With r2SCAN, we obtain for β-GaSe (P63/mmc) (temperature: 300, carriers: holes, doping: 19) a mobility of holes at 300 K by AMSET along the second-best axis of 39 cm²/(V s), a share of polar phonons in the pure crystal's scattering of holes at 300 K of 86 %, a rate at which polar phonons scatter holes in the pure crystal at 300 K of 35.1 per ps, a mobility with 10¹⁹ holes per cm³ at 300 K by AMSET of 91 cm²/(V s), a conductivity with 10¹⁹ holes per cm³ at 300 K by AMSET of 146 S/cm and a peak power factor with holes at 300 K by AMSET along the best axis of 17.3 μW/(cm K²).